Simulation summary

## AlN(0001), with three F for every four top Al atoms, surface Al atom (bonded to 3 N and F; 1.8 Å below the adsorbate-free surface's top heavy atom) beside intact adsorbed AlMe2Cl, coverage 1.00 per nm²
HSE06 ΔSCF on r²SCAN+rVV10 geometries results
remark: its lab check passed, but had no case like this; the slab has an unscreened polarization field; the slab's own field lowers the top's lines by roughly 0.55 eV against the substrate's; at best metastable, as a reacted form is lower; a bond of the surface opens
core-level Al 2p3/2 binding-energy shift (relative to the substrate's own line): 0.91 eV

## clean (101)-oriented anatase-type TiO$_2$ surface, Al atom (bonded to 3 C, and to O of the surface) of intact adsorbed AlEt3, coverage 0.86 per nm²
r²SCAN ΔSCF on r²SCAN+rVV10 geometries results
remark: not checked against measurements; at best metastable, as a reacted form is lower
core-level Al 2p3/2 binding-energy shift (relative to Al bonded to 3 C in gaseous AlEt3): -1.35 eV
initial-state part of the Al 2p3/2 shift (relative to Al bonded to 3 C in gaseous AlEt3): 0.11 eV
final-state (screening) part of the Al 2p3/2 shift (relative to Al bonded to 3 C in gaseous AlEt3): -1.46 eV

## amorphous Al$_2$O$_3$ with 7.2 OH groups/nm², surface Al atom (bonded to 4 O; 3.0 Å below the adsorbate-free surface's top heavy atom) beside reacted Zr(NEtMe)4 (turned into C12H33N4Zr (with H from the slab, on O)), coverage 0.45 per nm²
r²SCAN ΔSCF on r²SCAN+rVV10 geometries results
remark: its lab check passed, but had no case like this; one small patch, and a learned potential made the glass; the surface is metastable, as it has a lower form; other products may be lower
core-level Al 2p3/2 binding-energy shift (relative to the substrate's own line): 0.09 eV
initial-state part of the Al 2p3/2 shift (relative to the substrate's own line): -0.02 eV
final-state (screening) part of the Al 2p3/2 shift (relative to the substrate's own line): 0.11 eV

## bare m-ZrO$_2$($\bar{1}$11) surface, Al atom (bonded to 3 C, and to O of the surface) of intact adsorbed AlEt3, coverage 0.75 per nm²
PBEsol ΔSCF on r²SCAN+rVV10 geometries results
remark: not checked against measurements
core-level Al 2p3/2 binding-energy shift (relative to Al bonded to 3 C in gaseous AlEt3): -1.76 eV

## α-cristobalite SiO$_2$(101) slab carrying 4.9 NH$_2$ per nm² of surface, Al atom (in C4H10AlO; bonded to O and C, and to 2 N of the surface) of the adsorbed product of the step N-H* + AlMe2(OiPr) → N-AlMe(OiPr)* + CH4, coverage 0.61 per nm²
r²SCAN ΔSCF on r²SCAN+rVV10 geometries results
remark: not checked against measurements; one of several forms of this termination; the surface is metastable, as it has a lower form; the product may have lower forms
core-level Al 2p3/2 binding-energy shift (relative to Al bonded to O and 2 C in gaseous AlMe2(OiPr)): -1.85 eV
initial-state part of the Al 2p3/2 shift (relative to Al bonded to O and 2 C in gaseous AlMe2(OiPr)): -1.01 eV
final-state (screening) part of the Al 2p3/2 shift (relative to Al bonded to O and 2 C in gaseous AlMe2(OiPr)): -0.84 eV

## amorphous Ta$_2$O$_5$ with 4.7 OH groups/nm², Al atom (in AlCl; bonded to Cl, and to 3 O of the surface) of the adsorbed product of the step O-H* + O-AlMeCl* → (O)2AlCl* + CH4 (earlier: AlMe2Cl monomer binds at O-H and loses Me as CH4), coverage 0.79 per nm²
r²SCAN ΔSCF on r²SCAN+rVV10 geometries results
remark: not checked against measurements; one small patch, and a learned potential made the glass; the surface is metastable, as it has a lower form; the product may have lower forms
core-level Al 2p3/2 binding-energy shift (relative to Al bonded to 2 C and Cl in gaseous AlMe2Cl): -1.19 eV
initial-state part of the Al 2p3/2 shift (relative to Al bonded to 2 C and Cl in gaseous AlMe2Cl): 0.03 eV
final-state (screening) part of the Al 2p3/2 shift (relative to Al bonded to 2 C and Cl in gaseous AlMe2Cl): -1.22 eV

## amorphous Si$_2$N$_2$O terminated with 1.7 NH$_2$, 3.4 OH and 3.4 NH per nm², Al atom (bonded to 3 Cl, and to O of the surface) of intact adsorbed AlCl3, coverage 0.85 per nm²
HSE06 ΔSCF on r²SCAN+rVV10 geometries results
remark: not checked against measurements; one small patch, and a learned potential made the glass; the surface is metastable, as it has a lower form; a bond of the surface opens
core-level Al 2p3/2 binding-energy shift (relative to Al bonded to 3 Cl in gaseous AlCl3): -3.67 eV

## bare (110)-oriented tantalum surface, Al atom (in C2H5Al; bonded to 2 C, and to 2 Ta of the surface) of reacted AlMe3 (split into C2H5Al (on Ta), H (on Ta) and CH3 (on Ta)), coverage 0.81 per nm²
RPBE ΔSCF on r²SCAN+rVV10 geometries results
remark: not checked against measurements; other products may be lower
core-level Al 2p3/2 binding-energy shift (relative to Al bonded to 3 C in gaseous AlMe3, after adding the adsorbate-free surface's work function): -2.23 eV

## bare (111)-oriented copper surface, Al atom (bonded to 9 Cu of the surface) of the adsorbed product of the step AlMe* → Al* + Me* (earlier: AlMe3 monomer dissociates at its bond to Me, then the fragment gives Me to the face), coverage 1.14 per nm²
RPBE ΔSCF on r²SCAN+rVV10 geometries results
remark: not checked against measurements; the product may have lower forms
core-level Al 2p3/2 binding-energy shift (relative to Al bonded to 3 C in gaseous AlMe3, after adding the adsorbate-free surface's work function): -2.23 eV

## clean MgO(100) slab, Al atom (in C2H6Al; bonded to 2 C, and to 2 O and 2 Mg of the surface) of the adsorbed product of the step AlMe3 → AlMe2* + Me*, coverage 0.71 per nm²
PBEsol ΔSCF on r²SCAN+rVV10 geometries results
remark: not checked against measurements; the product may have lower forms
core-level Al 2p3/2 binding-energy shift (relative to Al bonded to 3 C in gaseous AlMe3): -1.98 eV

## clean GaN(10$\bar{1}$0) slab, Al atom (bonded to 2 C and Cl, and to N of the surface) of intact adsorbed AlMe2Cl, coverage 1.01 per nm²
HSE06 ΔSCF on r²SCAN+rVV10 geometries results
remark: not checked against measurements; at best metastable, as a reacted form is lower
core-level Al 2p3/2 binding-energy shift (relative to Al bonded to 2 C and Cl in gaseous AlMe2Cl): -2.60 eV

## bare Ir(111), Al atom (bonded to H and 2 C) of intact adsorbed AlHMe2, coverage 0.98 per nm²
PBEsol ΔSCF on r²SCAN+rVV10 geometries results
remark: not checked against measurements; at best metastable, as a reacted form is lower; a charge-transfer final state, so the main line may lie higher
core-level Al 2p3/2 binding-energy shift (relative to Al bonded to H and 2 C in gaseous AlHMe2, after adding the adsorbate-free surface's work function): -0.97 eV

## fluorinated monoclinic HfO2(-111), with 18.3 F per nm², Al atom (bonded to 2 C, and to F of the surface) of intact adsorbed AlEt3, coverage 0.76 per nm²
PBEsol ΔSCF on r²SCAN+rVV10 geometries results
remark: not checked against measurements; the surface is metastable, as it has a lower form; partly dissociated, with a bond stretched by over 18%; a bond of the surface opens
core-level Al 2p3/2 binding-energy shift (relative to Al bonded to 3 C in gaseous AlEt3): 1.08 eV

## bare (0001)-oriented cobalt surface, Al atom (bonded to 4 Co of the surface) of the adsorbed product of the step AlMe* → Al* + Me* (earlier: AlMe3 monomer dissociates at its bond to Me, then the fragment gives Me to the face), coverage 1.19 per nm²
r²SCAN ΔSCF on r²SCAN+rVV10 geometries results
remark: not checked against measurements; the product may have lower forms
core-level Al 2p3/2 binding-energy shift (relative to Al bonded to 3 C in gaseous AlMe3, after adding the adsorbate-free surface's work function): -2.20 eV
initial-state part of the Al 2p3/2 shift (relative to Al bonded to 3 C in gaseous AlMe3, after adding the adsorbate-free surface's work function): 2.03 eV
final-state (screening) part of the Al 2p3/2 shift (relative to Al bonded to 3 C in gaseous AlMe3, after adding the adsorbate-free surface's work function): -4.23 eV